First-principles data

1. W(110) (bare) against a-Si₃N₄ terminated by NH₂ at 4.3 per nm² and NH at 4.3 per nm², initial uptake of HfCl4 after the inhibitor (dimethylamino)trimethylsilane (100 Pa; a layer with a one-molecule gap in each cell wherever it stays), precursor at 10 Pa: transition-state theory on optB88-vdW//r2SCAN+rVV10 (no better than guessing on published processes) (remark: r2SCAN+rVV10 missed its lab check on sticking probabilities; first steps on ideal surfaces, not a film's selectivity; one patch of a glass that a learned potential made; the slab has a lower form; this approach missed its lab check on selectivity; uptake on Si3N4 may be too high; uptake on W(110) may be too high) log10 of the uptake rate on W(110) over that on Si3N4 (150 °C) 0.0, log10 of the uptake rate on W(110) over that on Si3N4 (250 °C) 0.0, log10 of the uptake rate on W(110) over that on Si3N4 (350 °C) 0.0